Calculated properties

| crystal | symmetry | system | theory | electron affinity [eV] |
|---|---|---|---|---|
| α-Li2O(111) slab | - | 13.4 Å thick film | r2SCAN | 0.71 |
| GaAl2AsSb2(100) slab | Imm2 | 6.4 Å thick film | HSE03 | 4.81 |